First-principles data

K2TeI6 (P21/c)
functional: r2SCAN+rVV10 and r2SCAN
strongest infrared line wavenumber: 150 cm^-1
integrated IR intensity (strongest peak): 223 km/mol
summed IR intensity ΣI_IR: 1045 km/mol
highest polar LO phonon frequency: 177 cm^-1

SrP₂ (P2₁/c, monoclinic)
functional: DFT (r2SCAN)
strongest infrared line wavenumber: 164 cm^-1
integrated IR intensity (strongest peak): 172 km/mol
summed IR intensity ΣI_IR: 601 km/mol
highest polar LO phonon frequency: 428 cm^-1

RbIn₃Cr₂O₈(OH)₆ (R3̄m, rhombohedral)
functional: DFT (r2SCAN)
strongest infrared line wavenumber: 892 cm^-1
integrated IR intensity (strongest peak): 3829 km/mol
summed IR intensity ΣI_IR: 15765 km/mol
highest polar LO phonon frequency: 3637 cm^-1

InTaO₄ (I4₁md, tetragonal)
functional: DFT (r2SCAN)
strongest infrared line wavenumber: 331 cm^-1
integrated IR intensity (strongest peak): 2006 km/mol
summed IR intensity ΣI_IR: 7590 km/mol
highest polar LO phonon frequency: 827 cm^-1

Si₂TeSe₃ (Cm, monoclinic)
functional: r2SCAN+rVV10 and r2SCAN
strongest infrared line wavenumber: 365 cm^-1
integrated IR intensity (strongest peak): 1442 km/mol
summed IR intensity ΣI_IR: 1810 km/mol
highest polar LO phonon frequency: 481 cm^-1

Fe₂CrTi₃(PO₄)₆ (P1, triclinic)
functional: r2SCAN+U and HSE06
strongest infrared line wavenumber: 947 cm^-1
integrated IR intensity (strongest peak): 5169 km/mol
summed IR intensity ΣI_IR: 41010 km/mol
highest polar LO phonon frequency: 1252 cm^-1

SrTa₂O₆ (C2/m, monoclinic)
functional: DFT (r2SCAN)
strongest infrared line wavenumber: 525 cm^-1
integrated IR intensity (strongest peak): 2171 km/mol
summed IR intensity ΣI_IR: 8639 km/mol
highest polar LO phonon frequency: 887 cm^-1

AgScZrS₄ (Imma, orthorhombic)
functional: DFT (r2SCAN)
strongest infrared line wavenumber: 152 cm^-1
integrated IR intensity (strongest peak): 1147 km/mol
summed IR intensity ΣI_IR: 4777 km/mol
highest polar LO phonon frequency: 368 cm^-1

KNbS₂ (P6₃/mmc, hexagonal)
functional: DFT (r2SCAN)
strongest infrared line wavenumber: 194 cm^-1
integrated IR intensity (strongest peak): 119 km/mol
summed IR intensity ΣI_IR: 210 km/mol
highest polar LO phonon frequency: 410 cm^-1

Zn2Ge3O8 (C2/m)
functional: DFT (r2SCAN)
strongest infrared line wavenumber: 433 cm^-1
integrated IR intensity (strongest peak): 2562 km/mol
summed IR intensity ΣI_IR: 8284 km/mol
highest polar LO phonon frequency: 761 cm^-1

K3Ta(O2)4 (I-42m)
functional: DFT (r2SCAN)
strongest infrared line wavenumber: 425 cm^-1
integrated IR intensity (strongest peak): 608 km/mol
summed IR intensity ΣI_IR: 2415 km/mol
highest polar LO phonon frequency: 887 cm^-1

LaYCu₂O₂Se₂ (P4mm, tetragonal)
functional: DFT (r2SCAN)
strongest infrared line wavenumber: 332 cm^-1
integrated IR intensity (strongest peak): 2799 km/mol
summed IR intensity ΣI_IR: 5301 km/mol
highest polar LO phonon frequency: 559 cm^-1